First-principles data

crystal & space group & case & method & result \\
\hline
hexagonal zirconium boride ZrB$_{2}$ & P6/mmm & Mn-for-B substitution (Mn$_{B}$) & r2SCAN meta-GGA & Bader charge of Mn -0.26 e; magnetic moment of Mn 2.90 μB; relaxation volume 12.3 Å³; shortest Mn-B distance 2.00 Å \\
trigonal vanadium nitride V$_{2}$N & P-31m & Mn-for-N substitution (Mn$_{N}$), lowest-energy inequivalent site & r2SCAN meta-GGA & Bader charge of Mn -1.08 e; magnetic moment of Mn 0 μB; relaxation volume 9.1 Å³; shortest Mn-V distance 2.05 Å \\